DFT results

## trigonal CsSrInBr₆ (P312, #149)
PBEsol results
calculated smallest valence-to-conduction band gap at the same k-point: 2.933 eV

## BiLuO3 (R3c)
r²SCAN results
calculated smallest valence-to-conduction band gap at the same k-point: 3.699 eV

## rhombohedral ordered GeS₀.₈Te₀.₂ (R3̄m, #166)
HISS results
calculated smallest valence-to-conduction band gap at the same k-point: 0.504 eV

## ScCu3Ga2O6 (P-3m1)
HISS results
calculated smallest valence-to-conduction band gap at the same k-point: 4.315 eV